DFT results

According to HSE06 on r²SCAN+rVV10 geometries, defect-pyrochlore CaHfO3 (stress-free) (remark: not checked against measurements; the defect-pyrochlore cell is probably only metastable; the defect-pyrochlore cell is partly reconstructed; the defect-pyrochlore cell's phonons weren't tested) has a total energy referenced to the perovskite polymorph of 1170.9 meV per formula unit.
At the DFT (PBEsol) level, the 4H polytype of NdGaO3 (at equilibrium lattice parameters) (remark: not checked against measurements; the 4H hexagonal cell's phonons weren't tested) shows a total energy referenced to the perovskite polymorph of 506.1 meV per formula unit.
At the r²SCAN+rVV10 level, the 4H polytype of GdAlO3 (at equilibrium lattice parameters) (remark: not checked against measurements; the 4H hexagonal cell's phonons weren't tested) shows a total energy referenced to the perovskite polymorph of 574.8 meV per formula unit.
At the DFT-LDA level, PbHfO3 crystallizing in the ilmenite structure type (at equilibrium lattice parameters) (remark: not checked against measurements; the ilmenite-type cell's phonons weren't tested) shows a total energy referenced to the perovskite polymorph of 319.4 meV per formula unit.